formula & system & functional & remark & nuclear stopping cross-section S$_n$(E) at E = 223 eV [eV Å²] & nuclear stopping cross-section S$_n$(E) at E = 670 eV [eV Å²] & nuclear stopping cross-section S$_n$(E) at E = 2232 eV [eV Å²] & nuclear stopping cross-section S$_n$(E) at E = 6697 eV [eV Å²] \\
\hline
neutral Co atom interacting with a neutral Ge atom in vacuum & lowest-lying state found, classical elastic scattering, repulsive part of the interaction, Co initially at rest, vs. Ge lab kinetic energy & scalar-relativistic r2SCAN & not checked against measurements & 392 & 745 & 1320 & 2000 \\